Computed values

compound  symmetry  case  theory  remark  result  expt.
RuAl2  No. 70  biaxially strained by +0.5% in the (100) plane  MACE-MPA-0 (machine-learned potential)  -  ΔE vs. the undeformed cell 0.803 meV/atom; mean in-plane normal stress in the tension-positive convention 1.843 GPa  -
α-VIr  Cmmm  -  PET-OMAD-S (machine-learned potential)  without LO-TO splitting  highest Γ-point phonon frequency 329 cm⁻¹  -
Li2Zn2AsP  Cm  -  vdW-DF-cx  doubtful: it includes the strain energy of another functional's geometry  LiZnAs–LiZnP mixing energy (P63mc endmembers as reference) 3.836 meV/atom  -
BaNiZnF6  No. 149  -  TASK  -  maximum atom-resolved spin moment 1.789 μB  -
ScSb2Se2S2Br  C2/m  +1% uniaxial strain along [010]  SevenNet-0+D3(BJ) (machine-learned potential)  -  ΔE vs. the undeformed cell 0.386 meV/atom; uniaxial stress (+ tensile, − compressive) 0.522 GPa  -
Rb2AuCl  No. 166  -  SevenNet-l3i5 (machine-learned potential)  -  C44 8.02 GPa; ν_VRH 0.322; speed of sound (longitudinal, polycrystalline) 2.191 km/s; transverse wave speed cT in a polycrystalline solid 1.122 km/s; θD from the mean sound velocity 109.1 K  -
langasite-type Ca3Ga3Si2NbO14  -  -  PBEsol  -  computed VBM–CBM gap 3.67 eV  -
SnHg2ZnS4  I-42m  -  HSE06  -  computed VBM–CBM gap 1.11 eV  -
BaLa2Ga3  No. 123  -  OFR2  doubtful: the cell isn't fully relaxed  DOS within ~0.2 eV of EF 0.708 states/eV per atom  -
Fe2P-type Pd2Si  -  -  PBEsol  -  ρ(300 K) 20.1 μΩ·cm  resistivity 30 μΩ cm (single crystal, high-purity bulk)
HgSe  No. 62  biaxially strained by -0.75% in the (100) plane  PET-OMAD-S+D3(BJ) (machine-learned potential)  doubtful: it relaxed to a cell whose proportions differ from the given one's by over 8%  lowest optical phonon frequency at Γ (imaginary shown as negative) 21.56 cm⁻¹  -
Cd2Zn3Te5  I-4m2  -  HSE06  -  computed VBM–CBM gap 1.85 eV  Cd0.4Zn0.6Te (alloy, zincblende, F-43m): optical gap 1.7 eV (film, direct, thermally evaporated, annealed at 400 C in Ar, UV-VIS-NIR spectroscopy)